| crystal | case | theory | remark | result |
|---|---|---|---|---|
| O-vacancy defect near the interface of an amorphous SiO₂ film on amorphous InGaZnO₄ (model #2) | 2.9 Å from interface 1 in a-SiO₂, coordinated by 2 Si | HSE06 | one site in one model; a metastable level; the defect moves or rebonds away from this site; includes a wider rearrangement of the stack; the carrier is trapped on other atoms nearby; not converged with the cell's size; this method missed its lab check; includes rebonding | energy of the vertical +1 → 0 charge transition level measured from the valence band edge of amorphous InGaZnO₄ 2.98 eV; energy of the vertical 0 → +1 charge transition level measured from the valence band edge of amorphous InGaZnO₄ 0.72 eV; ΔQ (+1/0) 5.8 amu^½ Å |
| an O vacancy near the interface of amorphous Al2O3 on amorphous InGaZnO4 | 6.4 Å into the amorphous InGaZnO4 from interface 1, at a site bonded to 2 In + 2 Zn | HSE06 | one site in one model; one charge is only metastable; the glass itself may hold the carrier; the defect moves or rebonds away from this site; not converged with the cell's size; a lower structure may be missing; this method missed its lab check; includes rebonding | energy of the vertical +1 → +2 charge transition level measured from the valence band edge of amorphous InGaZnO₄ 1.85 eV; ΔQ (+2/+1) 16.7 amu^½ Å |